Computed values

| crystal | space group | functional | mean spins with what they induce (Cr) [μB] |
|---|---|---|---|
| cesium potassium chromium hydride (Cs<sub>2</sub>KCrH<sub>6</sub>) | Fm-3m | DFT-r2SCAN | 3 |